We ran DFT (PBEsol) on the (001) surface of CuSe2 in Pa-3 (9.1 Å film) and found that its density of states within about 0.2 eV of the Fermi level is 0.664 states/eV per atom.
When a slab cut parallel to the (111) plane of CoSi2 (cobalt silicide) (thickness ≈ 12 Å, Ti substituted for the outermost Si) is calculated with DFT (PBEsol), the density of states within about 0.2 eV of the Fermi level is 0.788 states/eV per atom.
When the (110) surface of TiNbSi4 in F222 (4.2 Å film) is calculated with rev-vdW-DF2, the density of states within about 0.2 eV of the Fermi level is 0.749 states/eV per atom.
When YMnSi (yttrium manganese silicide) in #129 is calculated with DFT (PBEsol), the density of states within about 0.2 eV of the Fermi level is 0.797 states/eV per atom, the spin polarisation near the Fermi level is -38.64 % and the largest spin moment on one atom is 1.877 μB.
When MoCo3 in Pm-3m is calculated with DFT (PBEsol), the density of states within about 0.2 eV of the Fermi level is 0.865 states/eV per atom, the mean Fermi velocity is 2.388 10⁵ m/s, the spin polarisation near the Fermi level is -2.42 % and the largest spin moment on one atom is 0.207 μB.
When a (110) slab of Au-In-Sn compound AuInSn2 in #123 (4.8 Å thick film) is calculated with DFT (PBEsol) (remark: doubtful), the density of states within about 0.2 eV of the Fermi level is 0.511 states/eV per atom.
We ran BLYP on a (11-20) slab of Mg-Ag compound MgAg in #166 (8.9 Å thick film) and found that its density of states within about 0.2 eV of the Fermi level is 0.339 states/eV per atom.
When SnMgO2I2 in #25 is calculated with PBE+D3, the density of states within about 0.2 eV of the Fermi level is 0.192 states/eV per atom.